Calculated properties

## self-trapped holes (peroxide, charge state +2) in amorphous In-Zn-O (In:Zn = 5:1), charge +2, as a peroxide ion, with O bonded to In at 2.14 Å, In at 2.22 Å, and O bonded to In at 2.13 Å, In at 2.25 Å, In at 2.58 Å
r2SCAN results
remark: a learned potential made the glass; the holes would rather be in the valence band
bond length d(O-O): 1.494 Å
harmonic frequency of the defect's highest localized mode with the host clamped: 875 cm-1
Bader charge averaged over those O atoms: -0.71 e

## O at an interstitial site in amorphous In-Ga-Zn oxide (In:Ga:Zn = 2:3:1 at. ratio), charge 0, as a peroxide ion, with O bonded to Ga at 1.95 Å, In at 2.11 Å, and O bonded to Ga at 2.09 Å, In at 2.17 Å, In at 2.27 Å
r2SCAN results
remark: a learned potential made the glass
bond length d(O-O): 1.452 Å
harmonic frequency of the defect's highest localized mode with the host clamped: 924 cm-1
Bader charge averaged over those O atoms: -0.71 e

## interstitial O$_{2}$ molecule in InGaZnO$_{4}$ (amorphous, low density, 5.53 g/cm³), q = 0, O$_{2}$ (triplet), no M–O bonds (M = metal)
r2SCAN results
remark: a learned potential made the glass
bond length d(O-O): 1.205 Å
harmonic frequency of the defect's highest localized mode with the host clamped: 1598 cm-1
Bader charge averaged over those O atoms: -0.03 e

## interstitial O$_{2}$ molecule in a-InZnO with In:Zn = 1:2, charge -1, as a superoxide ion, with O bonded to Zn at 2.17 Å, In at 2.24 Å, and O bonded to Zn at 2.16 Å, In at 2.30 Å
r2SCAN results
remark: a learned potential made the glass
bond length d(O-O): 1.308 Å
harmonic frequency of the defect's highest localized mode with the host clamped: 1202 cm-1
Bader charge averaged over those O atoms: -0.40 e

## an interstitial O2 molecule in amorphous In-Ga-Zn oxide (In:Ga:Zn = 3:1:2), charge -2, as a peroxide ion, with O bonded to In at 2.41 Å, In at 2.51 Å, In at 2.54 Å, and O bonded to Ga at 2.03 Å, Zn at 2.09 Å, In at 2.29 Å
r2SCAN results
remark: a learned potential made the glass
bond length d(O-O): 1.489 Å
harmonic frequency of the defect's highest localized mode with the host clamped: 840 cm-1
Bader charge averaged over those O atoms: -0.72 e

## interstitial O$_{2}$ molecule in a-InGaZnO of composition In:Ga:Zn = 3:1:1, charge -2, as a peroxide ion, with O bonded to In at 2.22 Å, In at 2.38 Å, and O bonded to In at 2.17 Å, In at 2.23 Å, In at 2.27 Å
r2SCAN results
remark: a learned potential made the glass
bond length d(O-O): 1.506 Å
harmonic frequency of the defect's highest localized mode with the host clamped: 845 cm-1
Bader charge averaged over those O atoms: -0.71 e

## O interstitial in amorphous Ga-Zn-O (Ga:Zn = 1:1), charge 0, as a peroxide ion, with O bonded to Zn at 1.99 Å, Ga at 2.01 Å, and O bonded to Ga at 1.89 Å
r2SCAN results
remark: a learned potential made the glass
bond length d(O-O): 1.490 Å
harmonic frequency of the defect's highest localized mode with the host clamped: 882 cm-1
Bader charge averaged over those O atoms: -0.72 e

## self-trapped holes (peroxide, charge state +2) in amorphous In-Ga-O (In:Ga = 2:1), charge +2, as a peroxide ion, with O bonded to Ga at 1.92 Å, In at 2.37 Å, and O bonded to Ga at 1.91 Å
r2SCAN results
remark: a learned potential made the glass
bond length d(O-O): 1.495 Å
harmonic frequency of the defect's highest localized mode with the host clamped: 860 cm-1
Bader charge averaged over those O atoms: -0.72 e

## interstitial O in amorphous In-Ga-Zn oxide (In:Ga:Zn = 1:4:1), charge 0, as a peroxide ion, with O bonded to Ga at 1.95 Å, Ga at 2.09 Å, and O bonded to Ga at 1.92 Å, Ga at 1.96 Å
r2SCAN results
remark: a learned potential made the glass
bond length d(O-O): 1.497 Å
harmonic frequency of the defect's highest localized mode with the host clamped: 895 cm-1
Bader charge averaged over those O atoms: -0.73 e

## self-trapped holes (peroxide, charge state +2) in amorphous In-Zn-O (In:Zn = 1:3), charge +2, as a peroxide ion, with O bonded to Zn at 1.98 Å, In at 2.18 Å, and O bonded to Zn at 2.01 Å, In at 2.34 Å, Zn at 2.43 Å
r2SCAN results
remark: a learned potential made the glass; the holes would rather be in the valence band
bond length d(O-O): 1.543 Å
harmonic frequency of the defect's highest localized mode with the host clamped: 764 cm-1
Bader charge averaged over those O atoms: -0.72 e

## O at an interstitial site in amorphous In-Ga-Zn oxide (In:Ga:Zn = 3:2:1 at. ratio), charge 0, as a peroxide ion, with O bonded to In at 2.15 Å, Zn at 2.17 Å, In at 2.55 Å, and O bonded to Ga at 1.88 Å, Zn at 2.19 Å
r2SCAN results
remark: a learned potential made the glass
bond length d(O-O): 1.492 Å
harmonic frequency of the defect's highest localized mode with the host clamped: 866 cm-1
Bader charge averaged over those O atoms: -0.70 e

## an interstitial O2 molecule in amorphous In-Ga-Zn oxide (In:Ga:Zn = 10:1:1), charge -1, as a superoxide ion, with O bonded to Zn at 2.08 Å, and O bonded to In at 2.38 Å, In at 2.64 Å
r2SCAN results
remark: a learned potential made the glass
bond length d(O-O): 1.329 Å
harmonic frequency of the defect's highest localized mode with the host clamped: 1161 cm-1
Bader charge averaged over those O atoms: -0.40 e

## interstitial O$_{2}$ molecule in a-InGaZnO of composition In:Ga:Zn = 2:1:2, q = 0, O$_{2}$ (triplet), no M–O bonds (M = metal)
r2SCAN results
remark: a learned potential made the glass
bond length d(O-O): 1.208 Å
harmonic frequency of the defect's highest localized mode with the host clamped: 1562 cm-1
Bader charge averaged over those O atoms: -0.04 e

## gaseous O3, name: ozone
ωB97X-D3(BJ) results
bond distance R(O-O): 1.268 Å
O-O-O angle: 116 degrees

## self-trapped holes (peroxide, charge state +2) in amorphous In-Ga-O (In:Ga = 3:1), charge +2, as a peroxide ion, with O bonded to In at 2.12 Å, In at 2.14 Å, and O bonded to In at 2.16 Å, In at 2.20 Å, In at 2.63 Å
r2SCAN results
remark: a learned potential made the glass
bond length d(O-O): 1.514 Å
harmonic frequency of the defect's highest localized mode with the host clamped: 845 cm-1
Bader charge averaged over those O atoms: -0.72 e

## interstitial O$_{2}$ molecule in a-GaZnO with Ga:Zn = 1:5, charge 0, as a triplet O2 molecule, with O bonded to no metal, and O bonded to Zn at 2.47 Å
r2SCAN results
remark: a learned potential made the glass
bond length d(O-O): 1.228 Å
harmonic frequency of the defect's highest localized mode with the host clamped: 1402 cm-1
Bader charge averaged over those O atoms: -0.13 e

## an interstitial O2 molecule in amorphous In-Ga-Zn oxide (In:Ga:Zn = 1:1:4), charge -2, as a peroxide ion, with O bonded to Ga at 1.98 Å, In at 2.17 Å, and O bonded to Zn at 1.98 Å, Zn at 2.06 Å
r2SCAN results
remark: a learned potential made the glass
bond length d(O-O): 1.480 Å
harmonic frequency of the defect's highest localized mode with the host clamped: 865 cm-1
Bader charge averaged over those O atoms: -0.71 e

## self-trapped holes (a peroxide at charge +2) in amorphous Ga-Zn oxide (Ga:Zn = 2:1), charge +2, as a peroxide ion, with O bonded to Ga at 1.96 Å, Zn at 2.22 Å, and O bonded to Ga at 1.94 Å, Ga at 1.96 Å
r2SCAN results
remark: a learned potential made the glass
bond length d(O-O): 1.475 Å
harmonic frequency of the defect's highest localized mode with the host clamped: 909 cm-1
Bader charge averaged over those O atoms: -0.71 e

## an interstitial O2 molecule in amorphous In-Ga-Zn oxide (In:Ga:Zn = 4:2:3), charge -2, as a peroxide ion, with O bonded to Zn at 2.03 Å, In at 2.24 Å, In at 2.50 Å, and O bonded to In at 2.19 Å, In at 2.47 Å
r2SCAN results
remark: a learned potential made the glass; in a larger cell the conduction band may take its electrons
bond length d(O-O): 1.466 Å
harmonic frequency of the defect's highest localized mode with the host clamped: 907 cm-1
Bader charge averaged over those O atoms: -0.72 e

## an interstitial O2 molecule in amorphous In-Zn oxide (In:Zn = 1:5), charge 0, as a triplet O2 molecule, with O bonded to Zn at 2.35 Å, Zn at 2.46 Å, and O bonded to Zn at 2.43 Å
r2SCAN results
remark: a learned potential made the glass
bond length d(O-O): 1.237 Å
harmonic frequency of the defect's highest localized mode with the host clamped: 1349 cm-1
Bader charge averaged over those O atoms: -0.14 e

## interstitial O$_{2}$ molecule in a-InGaZnO of composition In:Ga:Zn = 1:1:2, charge -1, as a superoxide ion, with O bonded to Zn at 2.18 Å, and O bonded to Zn at 2.15 Å, In at 2.29 Å
r2SCAN results
remark: a learned potential made the glass
bond length d(O-O): 1.331 Å
harmonic frequency of the defect's highest localized mode with the host clamped: 1164 cm-1
Bader charge averaged over those O atoms: -0.40 e

## interstitial O in amorphous In2O3, charge 0, as a peroxide ion, with O bonded to In at 2.18 Å, In at 2.49 Å, In at 2.54 Å, and O bonded to In at 2.11 Å, In at 2.36 Å, In at 2.45 Å
r2SCAN results
remark: a learned potential made the glass
bond length d(O-O): 1.512 Å
harmonic frequency of the defect's highest localized mode with the host clamped: 821 cm-1
Bader charge averaged over those O atoms: -0.72 e

## O_i in a-Ga$_{2}$O$_{3}$, charge 0, as a peroxide ion, with O bonded to Ga at 2.14 Å, Ga at 2.16 Å, and O bonded to Ga at 1.84 Å
r2SCAN results
remark: a learned potential made the glass
bond length d(O-O): 1.473 Å
harmonic frequency of the defect's highest localized mode with the host clamped: 904 cm-1
Bader charge averaged over those O atoms: -0.71 e

## interstitial O$_{2}$ molecule in a-InGaO with In:Ga = 1:5, charge -2, as a peroxide ion, with O bonded to Ga at 1.97 Å, Ga at 2.10 Å, and O bonded to Ga at 1.99 Å
r2SCAN results
remark: a learned potential made the glass
bond length d(O-O): 1.473 Å
harmonic frequency of the defect's highest localized mode with the host clamped: 882 cm-1
Bader charge averaged over those O atoms: -0.72 e